First-principles data

Zr<sub>4</sub>Ta<sub>2</sub>C<sub>3</sub> [P3m1, trigonal] / r2SCAN-L (remark: doubtful: it includes the strain energy of another functional's geometry) / formation energy: -0.63 eV per atom
Sr<sub>5</sub>AsP<sub>7</sub> [Cm, monoclinic] / PET-OMAD-S (machine-learned potential) / formation energy: -0.90 eV per atom